Simulation summary

1. BiTaO5 in Cc: r2SCAN K_0 115 GPa
2. Co₄NbNTe₄ in I4/m: r2SCAN K_0 68 GPa